Simulation summary

Formula & Space group & Theory & Result \\
\hline
tetragonal MgAu$_2$Al & P4/mmm & DFT-r2SCAN & V$_{zz}$ at the Mg nucleus -0.42 ×10²¹ V/m²; Mg-site field-gradient asymmetry parameter 0.00; unsigned quadrupole coupling constant (QCC) of Mg 2.03 MHz; highest NQR transition frequency for Mg 0.610 MHz; V$_{zz}$ at the Al nucleus 0.90 ×10²¹ V/m²; Al-site field-gradient asymmetry parameter 0.00 \\
orthorhombic Ba$_2$MnSbSe$_5$ & Cmc2$_1$ & r2SCAN+rVV10 & V$_{zz}$ at the Mn nucleus 1.67 ×10²¹ V/m²; Mn-site field-gradient asymmetry parameter 0.74; unsigned quadrupole coupling constant (QCC) of Mn 13.4 MHz; highest NQR transition frequency for Mn 3.69 MHz; V$_{zz}$ at the Sb nucleus -14.0 ×10²¹ V/m²; Sb-site field-gradient asymmetry parameter 0.14 \\
Cs2CeAg2Se4 (cesium cerium silver selenide) & C2/m, no. 12 & r2SCAN+rVV10 & V$_{zz}$ at the Cs nucleus -6.57 ×10²¹ V/m²; Cs-site field-gradient asymmetry parameter 0.13; unsigned quadrupole coupling constant (QCC) of Cs 0.545 MHz; highest NQR transition frequency for Cs 0.117 MHz; V$_{zz}$ at the Ag nucleus -1.39 ×10²¹ V/m²; Ag-site field-gradient asymmetry parameter 0.44 \\
tetragonal Ru$_2$TaIn & P4/mmm & DFT-r2SCAN & V$_{zz}$ at the Ru nucleus -3.13 ×10²¹ V/m²; Ru-site field-gradient asymmetry parameter 0.36; unsigned quadrupole coupling constant (QCC) of Ru 34.8 MHz; highest NQR transition frequency for Ru 10.2 MHz; V$_{zz}$ at the Ta nucleus -9.01 ×10²¹ V/m²; Ta-site field-gradient asymmetry parameter 0.00 \\
hexagonal Mg$_2$Ni$_3$Zn & P6$_3$/mmc & DFT-r2SCAN & V$_{zz}$ at the Mg nucleus -0.56 ×10²¹ V/m²; Mg-site field-gradient asymmetry parameter 0.00; unsigned quadrupole coupling constant (QCC) of Mg 2.71 MHz; highest NQR transition frequency for Mg 0.814 MHz; V$_{zz}$ at the Ni nucleus -4.67 ×10²¹ V/m²; Ni-site field-gradient asymmetry parameter 0.19 \\
rhombohedral CaSnB$_2$S$_6$ & R$\bar{3}$ & DFT-r2SCAN & V$_{zz}$ at the B nucleus 2.41 ×10²¹ V/m²; B-site field-gradient asymmetry parameter 0.00; unsigned quadrupole coupling constant (QCC) of B 2.36 MHz; highest NQR transition frequency for B 1.18 MHz; V$_{zz}$ at the S nucleus -10.9 ×10²¹ V/m²; S-site field-gradient asymmetry parameter 0.83 \\
rhombohedral Sr$_2$CaAg$_2$Al$_7$ & R$\bar{3}$m & DFT-r2SCAN & V$_{zz}$ at the Sr nucleus -1.13 ×10²¹ V/m²; Sr-site field-gradient asymmetry parameter 0.00; unsigned quadrupole coupling constant (QCC) of Sr 8.31 MHz; highest NQR transition frequency for Sr 1.39 MHz; V$_{zz}$ at the Ca nucleus 1.43 ×10²¹ V/m²; Ca-site field-gradient asymmetry parameter 0.00 \\
Zr10In3Bi3 & P-62m & DFT-r2SCAN & V$_{zz}$ at the In nucleus 10.6 ×10²¹ V/m²; In-site field-gradient asymmetry parameter 0.75; unsigned quadrupole coupling constant (QCC) of In 198 MHz; highest NQR transition frequency for In 31.5 MHz; V$_{zz}$ at the Bi nucleus -23.7 ×10²¹ V/m²; Bi-site field-gradient asymmetry parameter 0.85 \\
V4Ni2Rh3 & C2/m & DFT-r2SCAN & V$_{zz}$ at the Ni nucleus 1.85 ×10²¹ V/m²; Ni-site field-gradient asymmetry parameter 0.17; unsigned quadrupole coupling constant (QCC) of Ni 7.25 MHz; highest NQR transition frequency for Ni 3.64 MHz \\
triclinic Li$_2$MgW$_2$O$_8$ & P$\bar{1}$ & DFT-r2SCAN & V$_{zz}$ at the Li nucleus -0.047 ×10²¹ V/m²; Li-site field-gradient asymmetry parameter 0.77; unsigned quadrupole coupling constant (QCC) of Li 0.046 MHz; highest NQR transition frequency for Li 0.025 MHz; V$_{zz}$ at the Mg nucleus -0.90 ×10²¹ V/m²; Mg-site field-gradient asymmetry parameter 0.85 \\
tetragonal TiNi$_9$Ge$_2$ & P4/mmm & DFT-r2SCAN & V$_{zz}$ at the Ti nucleus 1.02 ×10²¹ V/m²; Ti-site field-gradient asymmetry parameter 0.00; unsigned quadrupole coupling constant (QCC) of Ti 6.10 MHz; highest NQR transition frequency for Ti 1.31 MHz; V$_{zz}$ at the Ge nucleus 0.48 ×10²¹ V/m²; Ge-site field-gradient asymmetry parameter 0.00 \\
monoclinic TlBa$_2$PaO$_6$ & C2/m & DFT-r2SCAN & V$_{zz}$ at the Tl nucleus -3.29 ×10²¹ V/m²; Tl-site field-gradient asymmetry parameter 0.09; V$_{zz}$ at the Ba nucleus -6.72 ×10²¹ V/m²; Ba-site field-gradient asymmetry parameter 0.61; unsigned quadrupole coupling constant (QCC) of Ba 38.4 MHz; highest NQR transition frequency for Ba 20.3 MHz \\
orthorhombic SrNi$_5$Zn$_7$ & Imm2 & DFT-r2SCAN & V$_{zz}$ at the Sr nucleus 3.08 ×10²¹ V/m²; Sr-site field-gradient asymmetry parameter 0.15; unsigned quadrupole coupling constant (QCC) of Sr 22.7 MHz; highest NQR transition frequency for Sr 3.77 MHz \\
LaY3Ga2 & Pmc21 & DFT-r2SCAN & V$_{zz}$ at the La nucleus 10.2 ×10²¹ V/m²; La-site field-gradient asymmetry parameter 0.45; unsigned quadrupole coupling constant (QCC) of La 50.8 MHz; highest NQR transition frequency for La 10.7 MHz \\
monoclinic InBr$_3$ & C2/m & r2SCAN+rVV10 & V$_{zz}$ at the In nucleus 0.31 ×10²¹ V/m²; In-site field-gradient asymmetry parameter 0.33; unsigned quadrupole coupling constant (QCC) of In 5.79 MHz; highest NQR transition frequency for In 0.956 MHz \\
tetragonal BaNiPtIn$_2$ & P4/nmm & DFT-r2SCAN & V$_{zz}$ at the Ba nucleus 2.49 ×10²¹ V/m²; Ba-site field-gradient asymmetry parameter 0.00; unsigned quadrupole coupling constant (QCC) of Ba 14.2 MHz; highest NQR transition frequency for Ba 7.10 MHz; V$_{zz}$ at the Ni nucleus 1.76 ×10²¹ V/m²; Ni-site field-gradient asymmetry parameter 0.00 \\
orthorhombic Ag$_2$MnGeSe$_4$ & Pmn2$_1$ & r2SCAN+rVV10 & V$_{zz}$ at the Ge nucleus 0.93 ×10²¹ V/m²; Ge-site field-gradient asymmetry parameter 0.27; unsigned quadrupole coupling constant (QCC) of Ge 4.39 MHz; highest NQR transition frequency for Ge 0.728 MHz \\
trigonal TlCaMnCl$_6$ & P$\bar{3}$ & r2SCAN+U+rVV10 & V$_{zz}$ at the Ca nucleus 0.87 ×10²¹ V/m²; Ca-site field-gradient asymmetry parameter 0.00; unsigned quadrupole coupling constant (QCC) of Ca 0.854 MHz; highest NQR transition frequency for Ca 0.183 MHz; V$_{zz}$ at the Mn nucleus 2.30 ×10²¹ V/m²; Mn-site field-gradient asymmetry parameter 0.00 \\
tetragonal Rb$_2$SnI$_2$Cl$_2$ & I4/mmm & r2SCAN+rVV10 & V$_{zz}$ at the Rb nucleus -0.18 ×10²¹ V/m²; Rb-site field-gradient asymmetry parameter 0.00; unsigned quadrupole coupling constant (QCC) of Rb 0.580 MHz; highest NQR transition frequency for Rb 0.290 MHz; V$_{zz}$ at the Sn nucleus -4.76 ×10²¹ V/m²; Sn-site field-gradient asymmetry parameter 0.00 \\
orthorhombic C$_2$H$_3$ClCuN & Pnma & r2SCAN+rVV10 & V$_{zz}$ at the Cu nucleus -4.62 ×10²¹ V/m²; Cu-site field-gradient asymmetry parameter 0.27; unsigned quadrupole coupling constant (QCC) of Cu 24.6 MHz; highest NQR transition frequency for Cu 12.4 MHz; V$_{zz}$ at the N nucleus -4.88 ×10²¹ V/m²; N-site field-gradient asymmetry parameter 0.02 \\
Rb2LiRhBr6 & P-3m1 & r2SCAN+rVV10 & V$_{zz}$ at the Rb nucleus 2.11 ×10²¹ V/m²; Rb-site field-gradient asymmetry parameter 0.00; unsigned quadrupole coupling constant (QCC) of Rb 6.82 MHz; highest NQR transition frequency for Rb 3.41 MHz; V$_{zz}$ at the Li nucleus 0.022 ×10²¹ V/m²; Li-site field-gradient asymmetry parameter 0.00 \\
beta-ReCl$_4$ & - & r2SCAN+rVV10 & V$_{zz}$ at the Re nucleus 14.0 ×10²¹ V/m²; Re-site field-gradient asymmetry parameter 0.44; unsigned quadrupole coupling constant (QCC) of Re 658 MHz; highest NQR transition frequency for Re 191 MHz \\
KTlBeCl4 & P21/m & r2SCAN+rVV10 & V$_{zz}$ at the Be nucleus 0.06 ×10²¹ V/m²; Be-site field-gradient asymmetry parameter 0.30; unsigned quadrupole coupling constant (QCC) of Be 0.077 MHz; highest NQR transition frequency for Be 0.039 MHz \\
orthorhombic Y$_4$Al$_3$Sn & Pmm2 & DFT-r2SCAN & V$_{zz}$ at the Sn nucleus -6.50 ×10²¹ V/m²; Sn-site field-gradient asymmetry parameter 0.00 \\
tetragonal In$_2$AlP$_3$ & I$\bar{4}$m2 & DFT-r2SCAN & V$_{zz}$ at the In nucleus -2.18 ×10²¹ V/m²; In-site field-gradient asymmetry parameter 0.14; unsigned quadrupole coupling constant (QCC) of In 40.6 MHz; highest NQR transition frequency for In 6.76 MHz; V$_{zz}$ at the Al nucleus 0.98 ×10²¹ V/m²; Al-site field-gradient asymmetry parameter 0.00 \\
trigonal CsInNpCl$_6$ & P312 & r2SCAN+U & V$_{zz}$ at the Cs nucleus 0.51 ×10²¹ V/m²; Cs-site field-gradient asymmetry parameter 0.00; unsigned quadrupole coupling constant (QCC) of Cs 0.042 MHz; highest NQR transition frequency for Cs 0.009 MHz; V$_{zz}$ at the In nucleus 1.98 ×10²¹ V/m²; In-site field-gradient asymmetry parameter 0.00 \\
orthorhombic SrPdPtGa$_5$ & Imm2 & DFT-r2SCAN & V$_{zz}$ at the Sr nucleus 6.13 ×10²¹ V/m²; Sr-site field-gradient asymmetry parameter 0.11; unsigned quadrupole coupling constant (QCC) of Sr 45.2 MHz; highest NQR transition frequency for Sr 7.53 MHz; V$_{zz}$ at the Pd nucleus 1.48 ×10²¹ V/m²; Pd-site field-gradient asymmetry parameter 0.93 \\
monoclinic Mn$_3$OF$_5$ & P2/m & r2SCAN+U & V$_{zz}$ at the O nucleus -10.1 ×10²¹ V/m²; O-site field-gradient asymmetry parameter 0.03; unsigned quadrupole coupling constant (QCC) of O 6.27 MHz; highest NQR transition frequency for O 1.88 MHz \\
rhombohedral MnPS$_3$ & R$\bar{3}$ & r2SCAN+rVV10 & V$_{zz}$ at the Mn nucleus -1.25 ×10²¹ V/m²; Mn-site field-gradient asymmetry parameter 0.00; unsigned quadrupole coupling constant (QCC) of Mn 9.98 MHz; highest NQR transition frequency for Mn 2.99 MHz; V$_{zz}$ at the P nucleus -1.07 ×10²¹ V/m²; P-site field-gradient asymmetry parameter 0.00 \\
RuCuZnGa & Pmmm & DFT-r2SCAN & V$_{zz}$ at the Ru nucleus -2.28 ×10²¹ V/m²; Ru-site field-gradient asymmetry parameter 0.14; unsigned quadrupole coupling constant (QCC) of Ru 25.3 MHz; highest NQR transition frequency for Ru 7.57 MHz; V$_{zz}$ at the Cu nucleus 5.05 ×10²¹ V/m²; Cu-site field-gradient asymmetry parameter 0.47 \\
tetragonal WO$_2$ & P4$_2$/mnm & r2SCAN+U & V$_{zz}$ at the W nucleus 33.8 ×10²¹ V/m²; W-site field-gradient asymmetry parameter 0.58; V$_{zz}$ at the O nucleus -2.23 ×10²¹ V/m²; O-site field-gradient asymmetry parameter 0.46; unsigned quadrupole coupling constant (QCC) of O 1.38 MHz; highest NQR transition frequency for O 0.398 MHz \\
Rb2Yb2SbAs & P4mm & r2SCAN+rVV10 & V$_{zz}$ at the Sb nucleus 6.95 ×10²¹ V/m²; Sb-site field-gradient asymmetry parameter 0.00; unsigned quadrupole coupling constant (QCC) of Sb 91.2 MHz; highest NQR transition frequency for Sb 27.4 MHz; V$_{zz}$ at the As nucleus 3.11 ×10²¹ V/m²; As-site field-gradient asymmetry parameter 0.00 \\